Crystal & Case & Method & Remark & Mole fraction (at the temperature where the vapor pressure is 1 Torr) \\
\hline
gaseous Cr2F4O4 in the saturated vapor over solid CrO2F2 & layered, space group P21/c, Z = 4 per primitive cell & rev-vdW-DF2 & this method missed its lab check on differences between like compounds; melting and decomposition are ignored; the volume may be wrong, to judge by measurements; the crystal's bond lengths may be wrong, to judge by measurements; this functional's sublimation energies depend on the pseudopotentials & 2.7e-36 \\
gaseous Ru3(CO)12 in the saturated vapor over solid Ru3(CO)12 & molecular crystal, SG P21/c, 4 f.u./primitive cell & r2SCAN-D4//rev-vdW-DF2 & the same calculation in rev-vdW-DF2 missed its lab check on differences between like compounds; melting and decomposition are ignored; this method overstates metal-organics' vapor pressures, on average over tenfold & 1 \\
gaseous GaC5H15N2 in the saturated vapor over solid Ga2(NMe2)4(Me)2 & molecular solid with P21/c symmetry, 4-formula-unit primitive cell, idealized ordered version of a disordered crystal & rev-vdW-DF2 & this method missed its lab check on differences between like compounds; melting and decomposition are ignored; this method overstates metal-organics' vapor pressures, on average over tenfold; this functional's sublimation energies depend on the pseudopotentials & 6.7e-05 \\
gaseous WC4F6O4 in the saturated vapor over solid W2(O2CCF3)4 & molecules joined by long bonds, space group P-1, 1 formula unit per primitive cell, hypothetical packing copied from the Mo analogue & rev-vdW-DF2 & this method missed its lab check on differences between like compounds; melting and decomposition are ignored; this method overstates metal-organics' vapor pressures, on average over tenfold; a very soft mode may overstate the entropy and pressure; this functional's sublimation energies depend on the pseudopotentials & 2.4e-48 \\
gaseous Ga2(mmp)2(Me)4 in the saturated vapor over solid Ga2(mmp)2(Me)4 & hypothetical P21/c molecular crystal with 2 formula units in the primitive cell, packing taken from the In analog & r2SCAN-D4//rev-vdW-DF2 & the same calculation in rev-vdW-DF2 missed its lab check on differences between like compounds; melting and decomposition are ignored; this method overstates metal-organics' vapor pressures, on average over tenfold & 1 \\
gaseous GaC2H8N in the saturated vapor over solid Ga3(NMe2)3H6 & molecular crystal, SG P21/c, 4 f.u./primitive cell & r2SCAN-D4//rev-vdW-DF2 & the same calculation in rev-vdW-DF2 missed its lab check on differences between like compounds; melting and decomposition are ignored; this method overstates metal-organics' vapor pressures, on average over tenfold & 8.4e-07 \\
gaseous Ga2(C2H6NO)2(Me)4 in the saturated vapor over solid Ga2(C2H6NO)2(Me)4 (C2H6NO has SMILES CN(C)[O-]) & molecular crystal, SG P21/c, 2 f.u./primitive cell & r2SCAN+rVV10//rev-vdW-DF2 & the same calculation in rev-vdW-DF2 missed its lab check on differences between like compounds; melting and decomposition are ignored & 1 \\
gaseous Zn4(OCH2tBu)4(Et)4 in the saturated vapor over solid Zn4(OCH2tBu)4(Et)4 & molecular crystal, SG P42/n, 2 f.u./primitive cell & PBE0-D4//rev-vdW-DF2 & the same calculation in rev-vdW-DF2 missed its lab check on differences between like compounds; melting and decomposition are ignored; this method overstates metal-organics' vapor pressures, on average over tenfold; a very soft mode may overstate the entropy and pressure & 0.99 \\
gaseous Ta4Cl16F4 in the saturated vapor over solid Ta4Cl16F4 & molecular solid, I-4, 1 f.u. per primitive cell & r2SCAN-D4//rev-vdW-DF2 & the same calculation in rev-vdW-DF2 missed its lab check on differences between like compounds; melting and decomposition are ignored & 0.063 \\
gaseous Sn2(OiPr)2Cl2 in the saturated vapor over solid Sn2(OiPr)2Cl2 & molecular crystal, space group P21/c, 2 formula units per primitive cell & PBE0-D4//rev-vdW-DF2 & the same calculation in rev-vdW-DF2 missed its lab check on differences between like compounds; melting and decomposition are ignored; this method overstates metal-organics' vapor pressures, on average over tenfold; the molecule's bonding changes as it leaves the crystal & 1 \\
gaseous Al2(C6H12NO)2(Me)4 in the saturated vapor over solid Al2(C6H12NO)2(Me)4 (C6H12NO has SMILES CC([O-])=NC(C)(C)C) & molecular crystal, space group C2 & r2SCAN-D4//rev-vdW-DF2 & the same calculation in rev-vdW-DF2 missed its lab check on differences between like compounds; melting and decomposition are ignored; this method overstates metal-organics' vapor pressures, on average over tenfold & 0.044 \\
gaseous V2F6O2 in the saturated vapor over solid VOF3 & layered structure, space group P21/c, 4 formula units per primitive cell & r2SCAN+rVV10//rev-vdW-DF2 & the same calculation in rev-vdW-DF2 missed its lab check on differences between like compounds; melting and decomposition are ignored; the volume may be wrong, to judge by measurements & 7.1e-07 \\